Computed values

amorphous InGaZnO4 of low density (5.24 g/cm³), O atom (bonded to 2 Ga and 1 Zn; 2.72 Å from the defect) at interstitial H (charge +1; as a hydroxyl; nearest metals In at 2.6 Å, In at 2.7 Å, Ga at 3.0 Å, Ga at 3.1 Å and Zn at 3.1 Å) by HSE06 on r2SCAN geometries (remark: such values missed their lab check; a learned potential made the glass) -> electric quadrupole coupling constant C_Q of the O-17 nucleus 4.87 MHz